First-principles data

amorphous Si0.64La0.36O1.82 / HSE06 hybrid DFT (remark: a learned potential made the glass) / theoretical energy gap including band tails 5.872 eV
amorphous tantalum-oxygen (28.6 at.% Ta and 71.4 at.% O), In substituting for Ta, average over sites / HSE06 hybrid DFT (remark: this method missed its lab check; a learned potential made the glass; often inside a band) / unrelaxed charge transition level from E_VBM, -3 → -4 in the -3 geometry 5.15 eV / vertical charge transition level below the CBM, charge -3 to -4 -0.25 eV
amorphous Ba0.1Te0.9Ox / r2SCAN+rVV10 (remark: a learned potential made the glass) / electronic dielectric constant εel 4.43 / static dielectric constant ε0 27.4
amorphous titanium-oxygen (33.3 at.% Ti and 66.7 at.% O), Br substituting for O, average over sites / HSE06 hybrid DFT (remark: this method failed its lab check; a learned potential made the glass; the carrier often lies away from the defect) / (0/−1) defect level above the top of the valence band 3.48 eV / (0/−1) defect level below the bottom of the conduction band 0.76 eV / (+1/−1) defect level above the top of the valence band 3.48 eV / (+1/−1) defect level below the bottom of the conduction band 0.76 eV
amorphous Se0.47Ge0.21S0.2Te0.12 / r2SCAN+rVV10 (remark: a learned potential made the glass) / electronic dielectric constant εel 6.75 / static dielectric constant ε0 9.37
amorphous Zn0.5Ge0.26In0.13Sn0.11O1.44 / r2SCAN+rVV10 (remark: a learned potential made the glass) / density 5.62 g/cc
amorphous Se0.66Ge0.22S0.07Te0.05 / r2SCAN with HSE06's shift (remark: a learned potential made the glass; this method failed a lab check: Tauc gap, between like materials) / theoretical Tauc gap energy ET 1.668 eV
amorphous zirconium hafnium oxide (Zr0.61Hf0.39O2) / r2SCAN+rVV10 (remark: a learned potential made the glass; this method failed its lab check; its conductivities tend to be low) / vibrational thermal conductivity at 600 K in the Allen–Feldman model 1.09 W m⁻¹ K⁻¹